Relaxed structures from a DFT study of a Ge vacancy near the interface of pseudomorphic Si on Si0.75Ge0.25(001)

They can include metastable forms and reference structures, such as a clean host or a free molecule. Learned potentials proposed many of the starting structures, and made any amorphous part.

A periodic cell (Ge59Si420, charge +2), relaxed in HSE06:
479
Lattice="12.287 12.287 0 -12.287 12.287 0 0 0 32.6992" pbc="T T T"
Si -0.617 1.876 0.687
Si 3.067 3.064 0.708
Ge -1.855 5.53 0.718
Si 1.846 6.749 0.709
Si -6.768 7.998 0.7
Si 5.522 8 0.708
Ge -3.086 9.22 0.713
Ge 9.211 9.22 0.715
Ge 0.636 10.403 0.689
Si -7.977 11.675 0.71
Si 4.313 11.669 0.716
Si -4.301 12.892 0.69
Si 7.997 12.886 0.691
Si -0.614 14.165 0.699
Si 3.065 15.344 0.708
Si -5.548 16.611 0.697
Si 6.743 16.612 0.684
Ge -1.844 17.813 0.718
Si 1.847 19.031 0.703
Ge 0.637 22.693 0.684
Si 2.43 4.898 2.049
Si -6.123 6.166 2.038
Si 6.168 6.169 2.047
Si 2.425 17.18 2.046
Ge 0.014 0.028 2.072
Si -1.215 3.669 2.093
Si -2.455 7.384 2.121
Si 1.242 8.559 2.101
Si -7.387 9.829 2.07
Si 4.907 9.827 2.082
Si -3.74 11.081 2.079
Si 8.56 11.075 2.089
Ge 0.012 12.312 2.076
Si -8.591 13.517 2.066
Si 3.692 13.511 2.068
Ge -4.91 14.746 2.087
Ge 7.379 14.751 2.069
Si -1.213 15.962 2.108
Si -2.44 19.666 2.115
Si 1.245 20.845 2.091
Si 0.608 4.322 3.437
Ge 4.29 5.552 3.418
Si -4.319 6.772 3.431
Si -9.219 9.221 3.44
Si -5.565 10.447 3.444
Si 6.739 10.448 3.449
Si -10.407 12.919 3.438
Si 1.881 12.898 3.446
Si 5.521 14.093 3.437
Ge 4.293 17.82 3.406
Si -4.295 19.064 3.423
Si -3.037 3.056 3.452
Si -0.602 7.968 3.461
Si 3.07 9.221 3.45
Ge -1.889 11.676 3.48
Ge 10.421 11.677 3.495
Si -6.779 14.092 3.46
Si -3.037 15.348 3.469
Si 0.619 16.61 3.457
Si -0.585 20.256 3.463
Ge 1.223 2.466 4.839
Ge -3.671 4.921 4.824
Si 0.008 6.136 4.83
Si 3.649 7.389 4.816
Si -4.933 8.612 4.776
Si 7.372 8.595 4.769
Si -1.215 9.801 4.801
Si -9.798 11.085 4.774
Si 2.487 11.075 4.797
Si -6.145 12.268 4.831
Si 6.143 12.289 4.812
Ge 1.214 14.737 4.841
Ge 4.913 15.938 4.845
Ge -3.666 17.22 4.834
Si 3.645 19.665 4.791
Si -1.199 22.069 4.821
Si -2.481 13.539 4.87
Si 9.809 13.547 4.869
Ge -7.366 15.954 4.851
Si 0.01 18.44 4.851
Si -0.649 1.862 6.229
Si 3.059 3.092 6.243
Si -1.804 5.516 6.214
Si 1.843 6.747 6.189
Ge -6.792 7.934 6.187
Ge 5.537 7.96 6.173
Ge -3.072 9.157 6.173
Ge 0.622 10.462 6.189
Si -8.031 11.725 6.186
Si 4.299 11.721 6.164
Si -4.339 12.937 6.193
Si 7.957 12.938 6.185
Si -0.653 14.125 6.239
Si 3.058 15.343 6.24
Si -5.51 16.586 6.233
Si 6.772 16.567 6.217
Si -1.793 17.809 6.233
Si 1.888 19.02 6.207
Ge -3.056 21.454 6.183
Ge 0.657 22.796 6.204
Si 1.222 8.576 7.538
Si -0.017 0.053 7.598
Si -1.226 3.691 7.597
Si 2.463 4.929 7.581
Si -2.47 7.309 7.576
Ge -7.407 9.862 7.576
Ge 4.925 9.878 7.556
Ge -3.703 11.067 7.557
Ge 8.613 11.085 7.57
Si -0.022 12.307 7.599
Si -8.595 13.545 7.575
Si 3.679 13.514 7.576
Si 7.369 14.749 7.576
Si -4.915 14.756 7.578
Si -1.229 15.967 7.596
Si 2.446 17.181 7.57
Si -6.127 18.405 7.583
Si 6.153 18.382 7.575
Si -2.417 19.621 7.592
Ge 1.285 20.89 7.625
Si 0.632 4.293 8.941
Si 4.317 5.503 8.936
Si -4.303 6.702 8.921
Ge 3.032 9.231 8.949
Si 6.768 10.463 8.949
Si -10.429 12.902 8.908
Si 1.833 12.92 8.937
Si -6.757 14.168 8.928
Si 5.515 14.172 8.918
Si -3.078 15.347 8.948
Si 9.211 15.342 8.941
Si 0.613 16.594 8.948
Si 4.296 17.786 8.891
Si -4.28 19.012 8.93
Ge -0.619 7.979 8.951
Si -5.558 10.438 8.987
Si -1.84 11.671 8.981
Si 10.47 11.679 8.971
Si -0.606 20.282 9.004
Si 1.27 2.458 10.306
Si -3.718 4.882 10.292
Si 0.034 6.118 10.325
Ge 3.695 7.338 10.347
Ge -4.886 8.574 10.317
Ge 7.38 8.591 10.317
Si -9.874 11.077 10.289
Si 2.392 11.09 10.312
Ge -6.103 12.333 10.321
Ge 6.165 12.329 10.319
Si -2.467 13.51 10.306
Si 9.819 13.507 10.304
Si 1.256 14.764 10.295
Si -7.372 15.973 10.32
Si 4.904 15.979 10.332
Si -3.726 17.178 10.293
Si -0.002 18.427 10.31
Ge 3.688 19.593 10.345
Si -1.241 22.12 10.339
Si -1.231 9.845 10.351
Ge -0.591 1.809 11.669
Si 3.077 3.08 11.681
Ge -1.868 5.556 11.663
Si 1.828 6.731 11.722
Si 5.549 7.948 11.727
Si -6.742 7.985 11.704
Si -3.056 9.246 11.717
Si 9.215 9.247 11.714
Si 0.612 10.436 11.7
Ge -8.01 11.654 11.67
Ge 4.253 11.69 11.691
Si -4.251 12.925 11.728
Si 8.022 12.927 11.716
Ge -0.591 14.097 11.677
Si 3.064 15.373 11.682
Si -5.539 16.586 11.685
Si 6.749 16.588 11.676
Ge -1.886 17.847 11.673
Si 1.785 19.055 11.703
Si 0.625 22.684 11.66
Si 1.249 8.6 13.043
Si -4.897 14.768 13.047
Si 7.386 14.767 13.047
Si 2.481 17.208 13.049
Ge -1.229 3.691 13.098
Si 2.47 4.907 13.07
Si -2.499 7.402 13.061
Ge -7.362 9.805 13.124
Ge 4.923 9.805 13.104
Si -3.675 11.073 13.078
Si 8.607 11.078 13.072
Si 0.01 12.243 13.085
Si -8.66 13.534 13.054
Si 3.64 13.543 13.069
Ge -1.233 15.979 13.096
Si -6.137 18.407 13.08
Si 6.129 18.403 13.062
Si -2.508 19.697 13.065
Si 1.245 20.896 13.061
Si 0.029 24.529 13.057
Si 0.656 4.293 14.432
Si 4.302 5.526 14.437
Si -4.32 6.775 14.424
Ge -0.625 8.018 14.423
Si -1.835 11.663 14.433
Si 10.459 11.653 14.412
Si -10.443 12.851 14.424
Si 1.842 12.867 14.429
Ge -6.76 14.12 14.426
Ge 5.524 14.137 14.436
Si 9.174 15.389 14.446
Si 0.651 16.601 14.421
Si 4.295 17.824 14.435
Si -4.314 19.053 14.444
Ge -0.638 20.307 14.431
Si 3.044 9.19 14.463
Si -5.483 10.456 14.471
Si 6.793 10.455 14.462
Si -3.113 15.391 14.454
Si 3.045 21.475 14.475
Ge 1.241 2.436 15.817
Si -3.707 4.937 15.799
Ge 0.018 6.126 15.831
Si 3.689 7.361 15.807
Si -4.907 8.601 15.808
Si 7.378 8.605 15.807
Si -1.24 9.862 15.828
Si -9.834 11.042 15.811
Si 2.454 11.044 15.802
Si -6.148 12.263 15.829
Si 6.14 12.265 15.823
Ge -2.479 13.52 15.813
Ge 9.815 13.516 15.801
Ge 1.247 14.736 15.811
Si -7.376 15.996 15.816
Si 4.915 16.005 15.821
Si -3.699 17.223 15.811
Ge 0.018 18.418 15.835
Si 3.69 19.649 15.816
Si -1.242 22.154 15.829
Si -0.624 1.842 17.205
Si -1.874 5.519 17.18
Si 1.881 6.762 17.199
Si -6.752 7.992 17.161
Si 5.531 7.991 17.156
Si -3.072 9.214 17.172
Si 9.21 9.217 17.171
Si 0.613 10.455 17.168
Si -7.996 11.661 17.168
Si 4.291 11.662 17.162
Si -4.335 12.888 17.199
Si 7.955 12.884 17.19
Si -0.622 14.14 17.203
Si -9.181 15.363 17.191
Si 3.104 15.373 17.192
Si -5.532 16.596 17.166
Si 6.756 16.605 17.167
Si -1.87 17.804 17.189
Si 1.879 19.051 17.206
Si 0.61 22.741 17.173
Si -1.243 3.688 18.537
Si 2.466 4.912 18.541
Si -6.143 6.153 18.526
Si 6.14 6.15 18.519
Si -2.459 7.373 18.526
Si 1.233 8.611 18.524
Si -7.375 9.825 18.524
Si 4.911 9.826 18.519
Si -3.695 11.049 18.534
Si 8.592 11.05 18.534
Si 0.002 12.29 18.532
Si 12.285 12.286 18.539
Si -8.592 13.509 18.528
Si 3.696 13.511 18.522
Si -4.924 14.751 18.527
Si 7.367 14.751 18.519
Si -1.239 15.976 18.545
Si 2.468 17.202 18.547
Si -2.459 19.662 18.526
Si 1.232 20.899 18.53
Si 0.611 4.304 19.879
Si 4.307 5.532 19.885
Si -4.301 6.763 19.88
Si -0.611 7.987 19.873
Si -9.215 9.221 19.884
Si 3.072 9.22 19.879
Si -5.535 10.439 19.884
Si 6.749 10.438 19.881
Si -1.846 11.671 19.878
Si 10.438 11.668 19.882
Si -10.441 12.905 19.88
Si 1.848 12.907 19.876
Si -6.758 14.13 19.886
Si 5.532 14.13 19.879
Si -3.082 15.355 19.886
Si 9.205 15.355 19.883
Si 0.613 16.592 19.885
Si 4.309 17.821 19.889
Si -4.305 19.048 19.876
Si -0.614 20.274 19.876
Si 1.226 2.46 21.229
Si -3.69 4.916 21.23
Si 0 6.147 21.23
Si 3.685 7.376 21.231
Si -4.918 8.6 21.236
Si 7.367 8.599 21.233
Si -1.229 9.828 21.227
Si -9.828 11.063 21.234
Si 2.46 11.063 21.23
Si -6.142 12.286 21.233
Si 6.145 12.286 21.23
Si -2.461 13.512 21.232
Si 9.825 13.512 21.232
Si 1.229 14.746 21.23
Si -7.372 15.974 21.235
Si 4.918 15.973 21.233
Si -3.691 17.204 21.23
Si 0 18.434 21.233
Si 3.686 19.663 21.235
Si -1.231 22.114 21.232
Si -0.617 1.843 22.58
Si 3.068 3.076 22.581
Si -1.844 5.53 22.579
Si 1.842 6.761 22.581
Si -6.759 7.987 22.587
Si 5.526 7.987 22.584
Si -3.071 9.215 22.582
Si 9.212 9.213 22.582
Si 0.614 10.446 22.578
Si -7.986 11.676 22.585
Si 4.301 11.676 22.582
Si -4.3 12.898 22.585
Si 7.985 12.897 22.584
Si -0.616 14.13 22.58
Si 3.071 15.361 22.581
Si -5.53 16.587 22.585
Si 6.759 16.586 22.585
Si -1.845 17.817 22.58
Si 1.842 19.048 22.584
Si 0.613 22.733 22.581
Si -0.003 0.002 23.933
Si -1.23 3.687 23.931
Si 2.455 4.918 23.933
Si -6.144 6.143 23.935
Si 6.141 6.143 23.934
Si -2.457 7.372 23.932
Si 1.228 8.604 23.932
Si -7.372 9.832 23.934
Si 4.914 9.832 23.932
Si -3.685 11.057 23.936
Si 8.6 11.056 23.936
Si -0.001 12.288 23.932
Si -8.603 13.52 23.933
Si 3.685 13.518 23.932
Si -4.915 14.743 23.933
Si 7.373 14.742 23.933
Si -1.23 15.973 23.931
Si 2.456 17.203 23.933
Si -2.459 19.657 23.933
Si 1.227 20.891 23.934
Si -3.072 3.07 25.284
Si 0.613 4.304 25.283
Si 4.298 5.53 25.284
Si -4.299 6.756 25.284
Si -0.615 7.988 25.284
Si -9.216 9.219 25.283
Si 3.071 9.219 25.282
Si -5.529 10.444 25.285
Si 6.756 10.442 25.285
Si -1.842 11.674 25.286
Si 10.443 11.673 25.286
Si -10.446 12.906 25.283
Si 1.842 12.904 25.283
Si -6.759 14.131 25.283
Si 5.528 14.129 25.283
Si -3.072 15.357 25.284
Si 0.613 16.588 25.284
Si 4.3 17.815 25.283
Si -4.301 19.043 25.284
Si -0.617 20.274 25.284
Si 1.228 2.462 26.635
Si -3.688 4.911 26.635
Si -0.002 6.145 26.636
Si 3.684 7.374 26.631
Si -4.912 8.6 26.634
Si 7.373 8.599 26.634
Si -1.228 9.831 26.636
Si -9.83 11.063 26.632
Si 2.457 11.062 26.634
Si -6.145 12.288 26.634
Si 6.141 12.286 26.634
Si -2.457 13.517 26.639
Si 9.829 13.517 26.639
Si 1.229 14.747 26.636
Si -7.374 15.974 26.634
Si 4.914 15.971 26.632
Si -3.689 17.198 26.635
Si -0.003 18.431 26.636
Si 3.685 19.661 26.63
Si -1.23 22.116 26.636
Si -0.613 1.848 27.988
Si 3.072 3.076 27.986
Si -1.846 5.526 27.985
Si 1.843 6.762 27.985
Si -6.758 7.984 27.978
Si 5.529 7.983 27.981
Si -3.071 9.219 27.987
Si 9.214 9.215 27.987
Si 0.617 10.446 27.985
Si -7.989 11.676 27.986
Si 4.299 11.674 27.988
Si -4.304 12.903 27.986
Si 7.982 12.901 27.985
Si -0.613 14.133 27.99
Si 3.074 15.359 27.986
Si -5.533 16.585 27.987
Si 6.754 16.583 27.985
Si -1.847 17.811 27.986
Si 1.844 19.047 27.982
Si 0.616 22.733 27.983
Si -1.229 3.688 29.344
Si 2.458 4.921 29.337
Si 6.135 6.141 29.335
Si -2.463 7.37 29.331
Si 1.233 8.605 29.336
Si -7.369 9.827 29.326
Si 4.918 9.825 29.33
Si -3.686 11.064 29.339
Si 8.6 11.06 29.338
Si -12.281 12.289 29.333
Si 0.005 12.289 29.337
Si -8.6 13.522 29.338
Si 3.688 13.518 29.342
Si -4.92 14.742 29.34
Si 7.366 14.741 29.339
Si -1.23 15.974 29.345
Si 2.459 17.205 29.333
Si 6.135 18.427 29.331
Si -2.465 19.653 29.333
Si 1.232 20.891 29.333
Si 0.619 4.308 30.691
Si 4.296 5.533 30.697
Si -4.312 6.758 30.677
Si -0.617 7.983 30.674
Si -9.204 9.21 30.682
Si 3.083 9.21 30.686
Si -5.534 10.447 30.683
Si 6.755 10.444 30.686
Si -1.839 11.684 30.686
Si 10.448 11.681 30.68
Si -10.441 12.904 30.688
Si 1.846 12.901 30.693
Si -6.762 14.133 30.699
Si 5.528 14.128 30.702
Si -3.078 15.355 30.692
Si 9.209 15.354 30.688
Si 0.622 16.59 30.687
Si 4.296 17.816 30.692
Si -4.312 19.043 30.685
Si -0.616 20.268 30.672
Si 1.232 2.462 32.041
Si -3.715 4.912 32.022
Si 0.017 6.159 32.036
Si -4.946 8.595 32.025
Si 7.343 8.593 32.032
Si -1.233 9.826 32.008
Si -9.788 11.064 32.022
Si 2.5 11.061 32.028
Si -6.143 12.286 32.044
Si 9.834 13.516 32.044
Si 1.23 14.747 32.042
Si -3.715 17.195 32.032
Si 0.02 18.44 32.03
Si 3.683 19.658 32.049
Si -1.231 22.112 32.003
Si 3.684 7.373 32.056
Si 6.148 12.28 32.05
Si -2.453 13.521 32.053
Si -7.384 15.977 32.052
Si 4.901 15.974 32.05

A periodic cell (Ge59Si420, charge +1, net moment 1 μB), relaxed in HSE06:
479
Lattice="12.287 12.287 0 -12.287 12.287 0 0 0 32.6992" pbc="T T T"
Si -0.618 1.881 0.689
Si 3.067 3.071 0.707
Ge -1.855 5.535 0.718
Si 1.847 6.755 0.709
Si -6.769 8.006 0.705
Si 5.523 8.006 0.71
Ge -3.085 9.226 0.715
Ge 9.212 9.226 0.722
Ge 0.637 10.412 0.693
Si -7.977 11.682 0.714
Si 4.312 11.677 0.72
Si -4.299 12.9 0.693
Si 7.993 12.894 0.692
Si -0.61 14.182 0.713
Si 3.063 15.355 0.717
Si -5.546 16.619 0.697
Si 6.736 16.622 0.69
Ge -1.842 17.822 0.726
Si 1.848 19.04 0.712
Ge 0.638 22.699 0.69
Si 2.43 4.905 2.049
Si -6.131 6.175 2.049
Si 6.17 6.175 2.05
Ge 0.012 0.035 2.075
Si -1.217 3.675 2.094
Si -2.452 7.389 2.121
Si 1.244 8.566 2.103
Si -7.389 9.836 2.076
Si 4.907 9.834 2.085
Si -3.737 11.088 2.082
Si 8.558 11.085 2.09
Ge 0.015 12.322 2.082
Si -8.592 13.525 2.067
Si 3.692 13.519 2.073
Ge -4.903 14.759 2.088
Ge 7.373 14.76 2.07
Si -1.2 15.983 2.13
Si 2.425 17.192 2.06
Si -2.434 19.673 2.127
Si 1.245 20.853 2.102
Si 0.608 4.329 3.436
Ge 4.29 5.558 3.419
Si -4.315 6.775 3.429
Si -5.563 10.453 3.444
Si -10.408 12.926 3.439
Si 5.518 14.104 3.444
Ge 4.284 17.837 3.428
Si -4.294 19.07 3.427
Si -3.043 3.065 3.451
Si -0.6 7.974 3.462
Si -9.219 9.232 3.45
Si 3.07 9.229 3.454
Si 6.739 10.454 3.453
Ge -1.887 11.684 3.483
Ge 10.415 11.684 3.496
Si 1.881 12.913 3.455
Si -6.775 14.107 3.454
Si -3.031 15.36 3.476
Si 0.627 16.647 3.492
Si -0.582 20.266 3.481
Ge 1.218 2.474 4.839
Ge -3.674 4.926 4.829
Si 0.008 6.142 4.83
Si 3.649 7.395 4.818
Si -4.922 8.616 4.772
Si 7.374 8.602 4.774
Si -1.21 9.807 4.802
Si -9.816 11.094 4.78
Si 2.489 11.085 4.801
Si -6.138 12.285 4.82
Si 6.141 12.296 4.816
Ge -3.656 17.232 4.843
Si 3.631 19.684 4.82
Si -1.198 22.087 4.826
Si -2.476 13.549 4.875
Si 9.801 13.556 4.864
Ge 1.221 14.754 4.853
Ge 4.912 15.948 4.856
Ge -7.365 15.962 4.854
Si 0.047 18.488 4.908
Si -0.663 1.88 6.222
Si 3.058 3.096 6.243
Si -1.806 5.525 6.215
Si 1.843 6.751 6.19
Ge -6.774 7.915 6.183
Ge 5.537 7.964 6.175
Ge -3.065 9.161 6.172
Ge 0.625 10.468 6.192
Si 4.297 11.733 6.17
Si -8.034 11.755 6.165
Si -4.335 12.945 6.194
Si 7.956 12.941 6.188
Si -0.649 14.136 6.246
Si -5.506 16.592 6.234
Si 6.772 16.573 6.228
Si -1.783 17.825 6.243
Ge -3.053 21.458 6.186
Ge 0.638 22.803 6.215
Si 3.056 15.374 6.258
Si 1.901 19.124 6.312
Si 1.222 8.579 7.54
Ge -7.279 9.912 7.486
Si -0.032 0.077 7.58
Si -1.232 3.701 7.596
Si 2.462 4.933 7.581
Si -2.471 7.313 7.579
Ge 4.925 9.884 7.558
Ge -3.689 11.073 7.553
Ge 8.613 11.087 7.572
Si -0.017 12.315 7.602
Si 3.681 13.53 7.582
Si -8.61 13.55 7.58
Si 7.367 14.749 7.581
Si -4.915 14.76 7.581
Si -1.221 15.979 7.604
Si 2.463 17.22 7.598
Si -6.122 18.41 7.587
Si 6.144 18.372 7.601
Si -2.401 19.636 7.605
Ge 1.39 21.07 7.798
Si 0.63 4.29 8.941
Si 4.318 5.501 8.935
Si -4.301 6.7 8.925
Si -10.449 12.887 8.906
Si 1.837 12.927 8.942
Si -6.761 14.163 8.923
Si 5.522 14.16 8.931
Si -3.074 15.349 8.947
Si 9.211 15.342 8.943
Si -4.271 19.012 8.93
Ge -0.618 7.979 8.952
Ge 3.033 9.232 8.95
Si -5.526 10.439 9.006
Si 6.77 10.455 8.951
Si -1.832 11.674 8.983
Si 10.471 11.679 8.97
Si 0.62 16.609 8.956
Si 4.304 17.782 8.95
Si -0.588 20.305 9.007
Si -9.928 10.899 10.076
Si 1.266 2.447 10.291
Si -3.721 4.878 10.296
Si 0.032 6.114 10.323
Ge 3.692 7.334 10.347
Ge -4.898 8.554 10.335
Ge 7.377 8.582 10.318
Si 2.393 11.092 10.313
Ge -6.13 12.323 10.323
Ge 6.17 12.315 10.319
Si -2.474 13.508 10.307
Si 9.818 13.504 10.304
Si 1.258 14.77 10.299
Si -7.374 15.966 10.318
Si 4.913 15.962 10.332
Si -3.72 17.178 10.294
Si 0.022 18.448 10.318
Ge 3.686 19.676 10.287
Si -1.258 22.117 10.348
Si -1.232 9.843 10.352
Ge -8.089 11.57 11.571
Si 0.633 22.675 11.629
Ge -0.59 1.802 11.666
Ge -1.868 5.55 11.663
Si 1.827 6.722 11.72
Si -6.753 7.928 11.714
Si 5.546 7.941 11.726
Si -3.058 9.239 11.716
Si 9.204 9.242 11.719
Si 0.613 10.432 11.7
Ge 4.255 11.685 11.694
Si -4.266 12.915 11.722
Si 8.024 12.918 11.718
Ge -0.593 14.094 11.675
Si -9.216 15.349 11.671
Si 3.07 15.367 11.689
Si -5.538 16.581 11.68
Si 6.751 16.574 11.686
Ge -1.872 17.85 11.665
Si 1.837 19.037 11.695
Si 1.25 8.593 13.041
Si -8.673 13.471 12.993
Si -4.902 14.758 13.041
Si 7.39 14.757 13.049
Si 1.252 20.881 13.031
Si 0.034 24.506 13.034
Ge -1.228 3.682 13.095
Si 2.47 4.891 13.062
Si -2.499 7.395 13.063
Ge -7.372 9.783 13.084
Ge 4.923 9.799 13.104
Si -3.681 11.066 13.074
Si 8.604 11.071 13.075
Si 0.008 12.239 13.083
Si 3.64 13.537 13.07
Ge -1.231 15.978 13.094
Si 2.475 17.203 13.053
Si -6.138 18.399 13.077
Si 6.146 18.391 13.076
Si -2.507 19.69 13.064
Si 0.656 4.285 14.429
Si 4.3 5.514 14.43
Si -4.312 6.756 14.435
Ge -0.625 8.012 14.422
Si -5.502 10.445 14.449
Si 10.467 11.643 14.402
Si -1.839 11.657 14.428
Si -10.444 12.838 14.405
Si 1.842 12.859 14.43
Ge -6.782 14.088 14.389
Ge 5.525 14.129 14.438
Si -3.115 15.384 14.446
Si 9.178 15.38 14.448
Si 0.656 16.585 14.424
Si 4.299 17.811 14.434
Si -4.313 19.045 14.44
Ge -0.626 20.302 14.415
Si 3.045 9.181 14.462
Si 6.792 10.45 14.464
Si 3.043 21.466 14.456
Ge 1.244 2.421 15.804
Si -3.697 4.926 15.807
Ge 0.02 6.118 15.829
Si 3.69 7.35 15.803
Si -4.913 8.595 15.796
Si 7.378 8.597 15.804
Si -1.242 9.856 15.825
Si -9.834 11.03 15.796
Si 2.452 11.035 15.802
Si -6.152 12.252 15.813
Si 6.139 12.259 15.825
Ge -2.481 13.515 15.809
Ge 9.82 13.503 15.796
Ge 1.243 14.725 15.815
Si -7.382 15.971 15.794
Si 4.915 15.998 15.822
Si -3.701 17.214 15.807
Ge 0.018 18.41 15.826
Si 3.689 19.642 15.805
Si -1.238 22.143 15.82
Si -0.619 1.833 17.199
Si -1.868 5.509 17.184
Si 1.881 6.755 17.197
Si -6.756 7.985 17.153
Si 5.531 7.983 17.153
Si -3.079 9.21 17.164
Si 0.611 10.449 17.167
Si -7.999 11.653 17.158
Si 4.289 11.655 17.163
Si -4.341 12.881 17.188
Si 7.959 12.877 17.187
Si -0.624 14.13 17.203
Si -9.183 15.353 17.181
Si 3.104 15.364 17.192
Si -5.539 16.58 17.152
Si 6.758 16.596 17.168
Si -1.869 17.798 17.182
Si 1.879 19.045 17.198
Si -3.073 21.497 17.165
Si 0.612 22.734 17.165
Si -1.236 3.678 18.536
Si 2.467 4.902 18.535
Si -6.144 6.149 18.521
Si 6.138 6.138 18.51
Si -2.46 7.369 18.521
Si 1.232 8.604 18.523
Si -7.377 9.82 18.517
Si 4.91 9.818 18.518
Si -3.698 11.044 18.528
Si 8.594 11.043 18.531
Si -0.001 12.282 18.533
Si -8.592 13.501 18.521
Si 3.695 13.505 18.523
Si -4.927 14.742 18.52
Si 7.369 14.743 18.518
Si -1.239 15.971 18.541
Si 2.467 17.197 18.542
Si -2.459 19.655 18.521
Si 1.233 20.892 18.523
Si 0 24.565 18.534
Si 0.614 4.297 19.878
Si 4.307 5.525 19.881
Si -4.303 6.759 19.876
Si -0.614 7.982 19.87
Si -9.215 9.216 19.879
Si 3.071 9.215 19.878
Si -5.538 10.434 19.879
Si 6.75 10.433 19.878
Si -1.85 11.665 19.876
Si 10.44 11.663 19.879
Si -10.441 12.899 19.876
Si 1.846 12.901 19.876
Si -6.759 14.124 19.881
Si 5.533 14.124 19.878
Si 9.208 15.349 19.881
Si -3.084 15.35 19.88
Si 0.613 16.588 19.881
Si 4.308 17.817 19.885
Si -4.306 19.04 19.868
Si -0.613 20.269 19.872
Si 1.228 2.454 21.228
Si -3.689 4.913 21.226
Si 0 6.142 21.227
Si 3.685 7.37 21.228
Si -4.919 8.597 21.233
Si 7.366 8.592 21.228
Si -1.231 9.824 21.226
Si -9.827 11.058 21.231
Si 2.459 11.059 21.229
Si -6.143 12.281 21.23
Si 6.145 12.281 21.229
Si -2.463 13.508 21.229
Si 9.826 13.507 21.23
Si 1.228 14.743 21.229
Si -7.372 15.968 21.232
Si 4.918 15.969 21.23
Si -3.692 17.199 21.226
Si 0 18.431 21.23
Si 3.686 19.66 21.232
Si -1.231 22.109 21.228
Si -0.616 1.84 22.579
Si 3.069 3.073 22.581
Si -1.844 5.527 22.577
Si 1.842 6.758 22.58
Si -6.76 7.986 22.585
Si 5.526 7.983 22.582
Si -3.073 9.213 22.581
Si 0.613 10.444 22.578
Si -7.987 11.674 22.583
Si 4.301 11.673 22.581
Si -4.302 12.895 22.583
Si 7.986 12.894 22.583
Si -0.617 14.128 22.578
Si 3.071 15.359 22.579
Si -5.53 16.584 22.583
Si 6.759 16.585 22.583
Si -1.846 17.814 22.577
Si 1.842 19.046 22.582
Si -3.075 21.496 22.579
Si 0.613 22.73 22.579
Si -1.23 3.685 23.93
Si 2.455 4.915 23.932
Si -6.144 6.142 23.933
Si 6.141 6.141 23.933
Si -2.458 7.37 23.931
Si 1.227 8.602 23.931
Si -7.372 9.831 23.933
Si 4.914 9.829 23.931
Si -3.685 11.056 23.936
Si 8.6 11.053 23.934
Si -0.002 12.287 23.931
Si 12.285 12.286 23.932
Si -8.602 13.517 23.933
Si 3.685 13.517 23.931
Si -4.915 14.741 23.933
Si 7.373 14.74 23.932
Si -1.23 15.972 23.93
Si 2.456 17.202 23.931
Si -2.459 19.655 23.931
Si 1.227 20.889 23.933
Si 0.612 4.303 25.283
Si 4.298 5.529 25.283
Si -4.3 6.757 25.284
Si -0.616 7.988 25.284
Si -9.217 9.219 25.282
Si 3.07 9.218 25.282
Si -5.53 10.444 25.286
Si 6.756 10.442 25.285
Si -1.843 11.674 25.286
Si 10.443 11.672 25.286
Si -10.447 12.905 25.283
Si 1.841 12.905 25.282
Si -6.759 14.131 25.284
Si 5.528 14.13 25.282
Si -3.072 15.357 25.284
Si 9.215 15.357 25.283
Si 0.613 16.589 25.282
Si 4.299 17.816 25.282
Si -4.301 19.042 25.284
Si -0.617 20.274 25.283
Si 1.228 2.462 26.636
Si -3.689 4.912 26.635
Si -0.002 6.146 26.636
Si 3.685 7.375 26.631
Si -4.912 8.602 26.635
Si 7.374 8.6 26.634
Si -1.228 9.832 26.637
Si -9.83 11.063 26.633
Si 2.458 11.063 26.634
Si -6.145 12.289 26.636
Si 6.141 12.287 26.634
Si -2.456 13.518 26.64
Si 9.829 13.517 26.639
Si 1.228 14.748 26.636
Si -7.373 15.974 26.634
Si 4.914 15.973 26.632
Si -3.689 17.199 26.636
Si -0.002 18.432 26.636
Si 3.685 19.662 26.63
Si -1.229 22.117 26.636
Si -0.614 1.849 27.99
Si 3.072 3.078 27.987
Si -1.847 5.528 27.986
Si 1.843 6.764 27.985
Si -6.758 7.987 27.98
Si 5.53 7.986 27.981
Si -3.071 9.223 27.99
Si 9.214 9.218 27.988
Si 0.616 10.449 27.986
Si -7.989 11.678 27.987
Si 4.298 11.677 27.989
Si -4.304 12.905 27.988
Si 7.982 12.903 27.987
Si -0.613 14.137 27.991
Si 3.073 15.363 27.986
Si -5.533 16.587 27.989
Si 6.753 16.586 27.986
Si -1.847 17.814 27.987
Si 1.843 19.05 27.983
Si 0.616 22.735 27.984
Si 0.005 0.005 29.335
Si -1.231 3.691 29.346
Si 2.459 4.923 29.337
Si 6.137 6.144 29.337
Si -2.464 7.373 29.333
Si 1.233 8.608 29.337
Si -7.369 9.83 29.329
Si 4.919 9.829 29.331
Si -3.684 11.069 29.344
Si 8.6 11.064 29.339
Si 0.006 12.293 29.339
Si -8.6 13.524 29.34
Si 3.686 13.523 29.343
Si -4.919 14.746 29.343
Si 7.364 14.744 29.341
Si -1.229 15.978 29.348
Si 2.458 17.209 29.334
Si 6.134 18.431 29.333
Si -2.463 19.657 29.335
Si 1.233 20.894 29.335
Si 0.619 4.311 30.691
Si 4.296 5.537 30.697
Si -4.314 6.764 30.68
Si -0.617 7.988 30.675
Si -9.204 9.215 30.686
Si 3.084 9.215 30.688
Si 6.755 10.448 30.689
Si -5.534 10.452 30.687
Si -1.837 11.692 30.692
Si 10.448 11.685 30.683
Si -10.442 12.908 30.691
Si 1.846 12.908 30.697
Si -6.762 14.137 30.7
Si 5.525 14.135 30.705
Si -3.077 15.361 30.696
Si 9.206 15.36 30.691
Si 0.622 16.597 30.691
Si 4.294 17.822 30.695
Si -4.31 19.048 30.687
Si -0.615 20.273 30.676
Si 1.232 2.466 32.042
Si -3.719 4.918 32.026
Si 0.017 6.164 32.036
Si -4.947 8.6 32.029
Si 7.346 8.599 32.036
Si -1.231 9.833 32.011
Si -9.788 11.068 32.027
Si 2.501 11.067 32.031
Si -6.142 12.292 32.048
Si 9.832 13.521 32.047
Si 1.231 14.755 32.048
Si -3.711 17.202 32.036
Si 0.021 18.447 32.036
Si -1.23 22.117 32.008
Si 3.686 7.379 32.057
Si 6.145 12.286 32.051
Si -2.448 13.531 32.062
Si -7.383 15.982 32.053
Si 4.897 15.982 32.054
Si 3.682 19.664 32.055
